Calculated properties

Q: What does rev-vdW-DF2 give for the reaction CH3CHCH2* → CH3CHCH* + H* on Ru(10-11)?
A: The d_TS(C-H), breaking bond is 1.53 Å, the rigid-slab imaginary frequency at the first-order saddle point, given as a positive number is 896 cm^-1, the net Bader charge on the adsorbate in the activated complex is -0.43 e and the ZPE(TS) − ZPE(reactant state) is -0.14 eV.